{"formula": "Ca7NiIr2O12", "sg": "R32", "xc": "r2SCAN+U", "spin polarization ratio at the Fermi level [%]": 100}